crystal  symmetry  theory  remark  enthalpy of formation [eV per atom]
Nb₅B₆  Cmmm, no. 65  r²SCAN+rVV10+SOC  doubtful: it includes the strain energy of another functional's geometry  -0.86